{"formula": "gas-phase dissociative ionization e⁻ + 2-C5F8 → CF3CFCCCF3 + F⁺ + 2 e⁻", "case": "parent molecule: octafluoro-2-pentyne", "xc": "ωB97M-V//ωB97X-D3(BJ)", "reaction threshold energy from thermochemistry at 0 K [eV]": 21.85}